First-principles data

At the DFT (r2SCAN) level, Ta2OsIr3Zn2 (P42/nnm) shows a theoretical Eg of 0.0 eV. At the hybrid DFT (HSE06) level, Ba₄Zn₄Sn₁₈Ge (I4̄3m, #217) shows a theoretical Eg of 0.4 eV.